Computed values

At the r2SCAN level, In₄AlP₄As (R3m) (under biaxial strain of +2% in the (112̄0) plane) shows a hole mass (harmonic mean over directions) of 0.180 m_e, an energy relative to the unstrained cell of 8.590 meV/atom and a mean in-plane stress, positive in tension of 2.706 GPa.